ωB97X-D3(BJ) predicts that gaseous GeH(NH2)2 (name: diamidohydridogermanium) has a highest Hirshfeld fragment spin population among the amido ligands of 0.15.